Calculated properties

amorphous SiO2 with 4.1 OH per nm², reaction O-H* + MoO2Cl2 → O-MoO2Cl* + HCl at a full inhibitor layer of (diethylamino)trimethylsilane (bound by SiMe3(NEt2) + H* → SiC3H9* + C4H11N; 2.8 per nm²), less one molecule per cell,, 1.45 nm² cell, gas at 10 Pa
functional: transition-state theory on HSE06-D3(BJ)//r2SCAN+rVV10
remark: not checked against measurements; one patch of a glass that a learned potential made; the slab has a lower form; with estimated vibrations
Arrhenius activation energy of the surface reaction starting from the adsorbed state at 400 °C: 0.83 eV
log k (base 10, k in s⁻¹) for the surface reaction from the adsorbed state at 400 °C: 7.0
decadic logarithm of the reverse reaction rate constant, k in s⁻¹, at 400 °C: 8.5
E$_a$,des of the gaseous product at 400 °C (Arrhenius): 0.38 eV
log10(k$_{des}$/s⁻¹) of the gaseous product at 400 °C: 12.3
lg of the reactive collision probability at the surface at 400 °C: -5.7